r2SCAN + harmonic transition-state theory predicts that N migration by the interstitial mechanism in RuAl [Pm-3m] (remark: not checked against measurements) has a log10 of the diffusion coefficient in m²/s at 100 °C of -33.7, a log10 of the diffusion coefficient in m²/s at 400 °C of -21.5, a log10 of the diffusion coefficient in m²/s at 800 °C of -15.8, a diffusion E_a (local Arrhenius slope, 400 °C) of 2.03 eV and a log₁₀ of the diffusivity prefactor in m²/s at 400 °C of -6.3.

RPBE + harmonic transition-state theory on rescaled r2SCAN geometries and vibrations gives P migration by the interstitial mechanism in W [Im-3m] (remark: not checked against measurements; the barrier differs much at the rougher settings that chose the path; most of the impurity would be trapped at vacancies, so a measured diffusivity would be lower) a log10 of the diffusion coefficient in m²/s at 100 °C of -11.7, a log10 of the diffusion coefficient in m²/s at 400 °C of -9.7, a log10 of the diffusion coefficient in m²/s at 800 °C of -8.8, a diffusion E_a (local Arrhenius slope, 400 °C) of 0.32 eV and a log₁₀ of the diffusivity prefactor in m²/s at 400 °C of -7.3.

r2SCAN + harmonic transition-state theory gives one additional O atom incorporated in an amorphous Ta₇₅Si₂₅ matrix (ensemble average over cells, tunneling effects ignored) (remark: not checked against measurements; the glass itself settled at a site, which makes this unsure; for H in metallic glasses such barriers are mostly above the measured ones; a learned potential made the glass; may be off by several orders of magnitude) a log10 of the diffusion coefficient in m²/s at 25 °C of -40.7, a log10 of the diffusion coefficient in m²/s at 100 °C of -33.9 and a log10 of the diffusion coefficient in m²/s at 400 °C of -21.7.

r2SCAN + harmonic transition-state theory gives Hᵢ diffusion in IrSi [Pnma] ([100] direction, where diffusion is slowest, tunnelling not included) (remark: not checked against measurements) a log10 of the diffusion coefficient in m²/s at 100 °C of -13.2, a log10 of the diffusion coefficient in m²/s at 400 °C of -10.2, a log10 of the diffusion coefficient in m²/s at 800 °C of -8.8, a diffusion E_a (local Arrhenius slope, 400 °C) of 0.49 eV and a log₁₀ of the diffusivity prefactor in m²/s at 400 °C of -6.5.

r2SCAN+rVV10 + harmonic transition-state theory on rescaled r2SCAN geometries and vibrations predicts that Pᵢ diffusion in ScAl₃ [Pm3̄m] (remark: not checked against measurements; most of the impurity would be trapped at vacancies, so a measured diffusivity would be lower) has a log10 of the diffusion coefficient in m²/s at 100 °C of -32.3, a log10 of the diffusion coefficient in m²/s at 400 °C of -20.8, a log10 of the diffusion coefficient in m²/s at 800 °C of -15.5, a diffusion E_a (local Arrhenius slope, 400 °C) of 1.90 eV and a log₁₀ of the diffusivity prefactor in m²/s at 400 °C of -6.6.

r2SCAN+rVV10 + harmonic transition-state theory on rescaled r2SCAN geometries and vibrations predicts that Bᵢ diffusion in RuSi [Pm3̄m] (remark: not checked against measurements; most of the impurity would be trapped at vacancies, so a measured diffusivity would be lower) has a log10 of the diffusion coefficient in m²/s at 100 °C of -28.1, a log10 of the diffusion coefficient in m²/s at 400 °C of -18.3, a log10 of the diffusion coefficient in m²/s at 800 °C of -13.7, a diffusion E_a (local Arrhenius slope, 400 °C) of 1.64 eV and a log₁₀ of the diffusivity prefactor in m²/s at 400 °C of -6.0.

RPBE + harmonic transition-state theory on rescaled r2SCAN geometries and vibrations gives Oᵢ diffusion in TiSi₂ [Fddd] (parallel to [100], the direction of most rapid migration, axes a, b, c in order of increasing length) (remark: not checked against measurements; reaching this path from the most stable site may cost more) a log10 of the diffusion coefficient in m²/s at 100 °C of -12.4, a log10 of the diffusion coefficient in m²/s at 400 °C of -9.8, a log10 of the diffusion coefficient in m²/s at 800 °C of -8.6, a diffusion E_a (local Arrhenius slope, 400 °C) of 0.43 eV and a log₁₀ of the diffusivity prefactor in m²/s at 400 °C of -6.5.

PBEsol + harmonic transition-state theory on rescaled r2SCAN geometries and vibrations gives Bᵢ diffusion in Rh [Fm3̄m] (remark: the same calculation in r2SCAN missed its lab check on diffusivities) a log10 of the diffusion coefficient in m²/s at 100 °C of -38.1, a log10 of the diffusion coefficient in m²/s at 400 °C of -24.1, a log10 of the diffusion coefficient in m²/s at 800 °C of -17.5, a diffusion E_a (local Arrhenius slope, 400 °C) of 2.34 eV and a log₁₀ of the diffusivity prefactor in m²/s at 400 °C of -6.6.

PBEsol + harmonic transition-state theory on rescaled r2SCAN geometries and vibrations gives B migration by the interstitial mechanism in WSi2 [I4/mmm] (in the slowest direction, within the (001) plane) (remark: not checked against measurements; most of the impurity would be trapped at vacancies, so a measured diffusivity would be lower) a log10 of the diffusion coefficient in m²/s at 100 °C of -36.5, a log10 of the diffusion coefficient in m²/s at 400 °C of -23.0, a log10 of the diffusion coefficient in m²/s at 800 °C of -16.7, a diffusion E_a (local Arrhenius slope, 400 °C) of 2.25 eV and a log₁₀ of the diffusivity prefactor in m²/s at 400 °C of -6.2.

RPBE + harmonic transition-state theory on rescaled r2SCAN geometries and vibrations predicts that one additional C atom incorporated in an amorphous Ta₄N₅ matrix (ensemble average over cells, tunneling effects ignored) (remark: not checked against measurements; the glass itself settled at a site, which makes this unsure; for H in metallic glasses such barriers are mostly above the measured ones; a learned potential made the glass; may be off by several orders of magnitude) has a log10 of the diffusion coefficient in m²/s at 25 °C of -59.0, a log10 of the diffusion coefficient in m²/s at 100 °C of -48.5 and a log10 of the diffusion coefficient in m²/s at 400 °C of -29.9.

r2SCAN+rVV10 + harmonic transition-state theory on rescaled r2SCAN geometries and vibrations gives Fᵢ diffusion in Cu [Fm3̄m] (remark: not checked against measurements; most of the impurity would be trapped at vacancies, so a measured diffusivity would be lower) a log10 of the diffusion coefficient in m²/s at 100 °C of -9.8, a log10 of the diffusion coefficient in m²/s at 400 °C of -8.5, a log10 of the diffusion coefficient in m²/s at 800 °C of -7.8, a diffusion E_a (local Arrhenius slope, 400 °C) of 0.22 eV and a log₁₀ of the diffusivity prefactor in m²/s at 400 °C of -6.8.

PBEsol + harmonic transition-state theory on rescaled r2SCAN geometries and vibrations predicts that Oᵢ diffusion in AlTiN₂ [I4₁/amd] (in its stable configuration O displaces N and occupies its site, in the direction of fastest diffusion, which lies in the (001) plane) (remark: not checked against measurements; most of the impurity would be trapped at vacancies, so a measured diffusivity would be lower) has a log10 of the diffusion coefficient in m²/s at 100 °C of -39.6, a log10 of the diffusion coefficient in m²/s at 400 °C of -24.8, a log10 of the diffusion coefficient in m²/s at 800 °C of -18.0, a diffusion E_a (local Arrhenius slope, 400 °C) of 2.45 eV and a log₁₀ of the diffusivity prefactor in m²/s at 400 °C of -6.5.